Cd2SnGeP4 in I-4
functional: optB88-vdW
remark: without LO-TO splitting
maximum zone-center phonon frequency (no LO-TO splitting): 338 1/cm

WVTi in I4mm
functional: DFT (PBEsol)
remark: without LO-TO splitting
maximum zone-center phonon frequency (no LO-TO splitting): 274 1/cm